DFT results

compound, symmetry, case, theory, result
Al2TaNbO8, Immm, -, SevenNet-0 (machine-learned potential), formation enthalpy -2.81 eV per atom
NiPS3, "C2/m, #12", "neutral S vacancy defect (site 1 of 2), 30 atoms/cell", rVV10, maximum host-atom displacement Δr_max 0.314 angstrom
Hf2Si(1 0 1), "I4/mcm, #140", t_film = 14.0 Å, DFT-LDA, workfunction 3.73 eV
BiPO4(0 0 1), "Cmcm, #63", t_film = 7.2 Å, DFT (r2SCAN), mean nearest-neighbour (NN) spacing 1.664 angstrom; distance between the top and bottom atomic planes of the slab 5.843 angstrom; minimum nearest-neighbour distance 1.526 angstrom